We ran r²SCAN+SOC on a neutral Au vacancy in NiAuIn4 (P4/mmm) (24-atom cell) and found that its mean density of states in a window of roughly ±0.4 eV centred on E_F is 0.418 states/eV per atom.

When Sc5Ga2Si (Fmmm, no. 69) is calculated with HISS, the mean density of states in a window of roughly ±0.4 eV centred on E_F is 0.634 states/eV per atom.

We ran vdW-DF-cx on Ti3Cu3O (Fd-3m, no. 227) and found that its mean density of states in a window of roughly ±0.4 eV centred on E_F is 0.899 states/eV per atom.

We ran HSE06 hybrid DFT on a neutral Ge vacancy defect (VGe) in Ir3Ge (I4/mcm, no. 140) (periodic cell with 32 atoms) and found that its mean density of states in a window of roughly ±0.4 eV centred on E_F is 0.508 states/eV per atom.

We ran BEEF-vdW on neutral antisite Ta on the Pt sublattice (TaPt) in Ta4Pt (I4/m, no. 87) (periodic cell with 25 atoms) and found that its mean density of states in a window of roughly ±0.4 eV centred on E_F is 0.796 states/eV per atom.

When Ba2Rh5Ge4 (Fmmm, no. 69) is calculated with r2SCAN meta-GGA, the mean density of states in a window of roughly ±0.4 eV centred on E_F is 0.406 states/eV per atom.

We ran vdW-DF3-opt1 on a neutral S vacancy (site 3 of 3) in Y8P3S4 (C2/m) (30-atom cell) and found that its mean density of states in a window of roughly ±0.4 eV centred on E_F is 0.431 states/eV per atom.

When a neutral Mo vacancy defect (VMo) in HfTa2MoC4 (I-4m2, no. 119) (periodic cell with 32 atoms) is calculated with r2SCAN meta-GGA, the mean density of states in a window of roughly ±0.4 eV centred on E_F is 0.297 states/eV per atom.